Simulation summary

| Compound | Space group | System | Method | Remark | Calculated band gap of the slab (with its surface states) [eV] |
|---|---|---|---|---|---|
| Si | Fd-3m | cleavage through a sheet of interstitial F in the (111) plane, 1.95 F per nm² or 1 per 4 primitive cells of the plane, neutral cell, cut between atomic planes 2.36 Å apart, with F on the relaxed surface after cleaving | r2SCAN | may depend on the slab's thickness; on a k-mesh that may miss the band edges | 0.20 |